formula, space group, case, theory, remark, result
orthorhombic In4AlP4As, Imm2, +1.5% biaxial strain in the (010) plane, PBEsol, -, strain energy per atom 4.535 meV/atom; mean in-plane normal stress in the tension-positive convention 1.931 GPa
monoclinic Cu2In2S3Te, C2, +2.4% shear strain between [100] and [010], PBEsol, -, strain energy per atom 1.360 meV/atom; shear stress component 0.807 GPa
Ag5BrI4, I4/mmm, -2% biaxial strain in the (110) plane, r2SCAN+D4, -, strain energy per atom 5.171 meV/atom; mean in-plane normal stress in the tension-positive convention -1.614 GPa
AgSn2, Fm-3m, +0.8% biaxial strain in the (111) plane, HSEsol, -, strain energy per atom 0.010 meV/atom; mean in-plane normal stress in the tension-positive convention 0.110 GPa
Mg2C3, Pnnm, -1.2% biaxial strain in the (001) plane, LDA, -, strain energy per atom 2.244 meV/atom; mean in-plane normal stress in the tension-positive convention -2.461 GPa
trigonal Sn7Ge4Si, P3m1, +0.8% biaxial strain in the (0001) plane, MACE-MPA-0 (machine-learned potential), -, strain energy per atom 0.898 meV/atom; mean in-plane normal stress in the tension-positive convention 0.596 GPa
Al3NPAs, Imm2, "-3% biaxial strain in the (001) plane, other dimensions held", revTPSS, -, strain energy per atom 25.75 meV/atom; mean in-plane normal stress in the tension-positive convention -8.481 GPa
monoclinic SnGeSTe, Pm, -0.5% biaxial strain in the (100) plane, PBEsol, -, strain energy per atom 0.302 meV/atom; mean in-plane normal stress in the tension-positive convention -0.363 GPa
monoclinic Hf2TiS5Se, Cm, +1.5% uniaxial strain along [100], rVV10, -, strain energy per atom 0.465 meV/atom; longitudinal stress in uniaxial tension (+) or compression (−) 0.434 GPa
diamond (C), -, +2.25% shear strain between [001] and [110], N12, -, strain energy per atom 4.836 meV/atom; shear stress component 12.50 GPa
monoclinic InGa2Al3As4Sb2, Cm, "+3% uniaxial strain along [100], other dimensions held", PBEsol, -, strain energy per atom 7.652 meV/atom; longitudinal stress in uniaxial tension (+) or compression (−) 3.106 GPa
LuBrI2, P21/m, +0.75% biaxial strain in the (010) plane, r2SCAN+D3(BJ), -, strain energy per atom 0.259 meV/atom; mean in-plane normal stress in the tension-positive convention 0.145 GPa
tetragonal AgAlSiSe4, I-4, +2% uniaxial strain along [001], r2SCAN, -, strain energy per atom 0.821 meV/atom; longitudinal stress in uniaxial tension (+) or compression (−) 0.557 GPa
monoclinic LaCuSnS3, P21/m, +2% biaxial strain in the (001) plane, vdW-DF-cx, -, strain energy per atom 3.081 meV/atom; mean in-plane normal stress in the tension-positive convention 1.020 GPa
t-Se, -, +0.75% uniaxial strain along [1-100], r2SCAN+D3(BJ), doubtful: it relaxed to a cell whose proportions differ from the given one's by over 8%, strain energy per atom 0.048 meV/atom; longitudinal stress in uniaxial tension (+) or compression (−) 0.074 GPa
monoclinic CuHg2InTe4, Cm, +1.2% biaxial strain in the (010) plane, vdW-DF, -, strain energy per atom 1.945 meV/atom; mean in-plane normal stress in the tension-positive convention 0.651 GPa